{"formula": "α-cristobalite SiO2(101) with 4.9 single Si-OH groups per nm²", "case": "reaction O-Co(iPr-amd)* + N2H4 → O-Co(NHNH2)* + HiPr-amd (co-reactant's ligand exchange; following O-H* + Co(iPr-amd)2 → O-Co(iPr-amd)* + HiPr-amd; the grafted Co is bonded to one O and one OH of the surface; iPr-amd = N,N'-diisopropylacetamidinato), 1.63 nm² cell", "xc": "HSE06-D3(BJ)//r²SCAN+rVV10", "remark": "not checked against measurements; the reference surface isn't in its lowest form; the reference surface relaxed to a lower form", "ΔE_ads before reaction (negative if bound) [eV]": -1.29, "reaction energy from separated reactants to separated products [eV]": 0.67, "overall reaction energy at the best site found, separated reactants to separated products [eV]": 0.55, "reaction energy to the adsorbed product state, referenced to the separated reactants, before desorption [eV]": -1.08, "ΔE_des of the gaseous product [eV]": 1.75}